First-principles data

Compound & Space group & Method & Atomic volume [Å3/atom] \\
\hline
LiMgGaO$_{3}$ (lithium magnesium gallium oxide) & Imm2 & r2SCAN & 8.8 \\